Computed values

According to transition-state theory on rev-vdW-DF2//r2SCAN+rVV10, the ligand transfer O* + Hacnac → O-H* + acnac* (acnac = 4-iminopent-2-en-2-olate), which hands acnac to a top Hf atom (originally bonded to 5 O) on bare amorphous HfO2 (1.19 nm² cell) (remark: not checked against measurements; one patch of a glass that a learned potential made) has a log10 k_ads→TS (s⁻¹) at 150 °C, adsorbed state as reactant of 9.2, a log10 k_ads→TS (s⁻¹) at 250 °C, adsorbed state as reactant of 9.8 and a log10 k_ads→TS (s⁻¹) at 350 °C, adsorbed state as reactant of 10.3.

At the r2SCAN+rVV10 level, a coherent epitaxial Ir layer on the clean WC(0001) surface with W as the outermost substrate layer (remark: this method missed its lab check on wetting) shows a ΔE per atom for adding monolayer 1 from unstrained bulk metal (< 0 for wetting) of -0.86 eV, an energy change per atom on transferring metal from its unstrained bulk to monolayer 2 of 0.70 eV, an energy change per atom on transferring metal from its unstrained bulk to monolayer 3 of 0.26 eV, a γ(1 ML/substrate) − γ(bare substrate), with μ_metal = E_bulk of -1.89 J m⁻² and a monolayer binding energy per adatom, relative to atoms in vacuum, for the first ML (> 0 if bound) of 8.44 eV.

At the transition-state theory on PBEsol with r2SCAN+rVV10's prefactor level, a lone copper adatom at a close-packed step on Cu(100) whose edge has germanium in every second site (remark: the same calculation in r2SCAN+rVV10 missed its lab check on barriers; the added element's arrangement is assumed; the prefactor is assumed, and may be tenfold off) shows a step-down rate per path via exchange with a step-edge atom at 25 °C of 1.1e+07 s⁻¹, a step-down rate per path via exchange with a step-edge atom at 100 °C of 1.4e+08 s⁻¹, a step-down rate per path via exchange with a step-edge atom at 250 °C of 2.6e+09 s⁻¹ and a step-down rate per path via exchange with a step-edge atom at 400 °C of 1.3e+10 s⁻¹.

At the r2SCAN on HSE06 geometries level, a vacancy of In in bixbyite In2O3 (Ia-3) (charge -2, spin 1/2, on the In site with 6 O at a mean 2.19 Å, about C1 symmetry, nucleus: In with 6 O at 2.07 to 2.28 Å, 2.28 Å from the atom with the most spin) (remark: this charge is never the stable one; the isotropic part lacks core polarization) shows an indium-115 isotropic HFC constant of -120 MHz and a ¹¹⁵In dipolar hyperfine coupling T (A∥ = A_iso + 2T) of -1.53 MHz.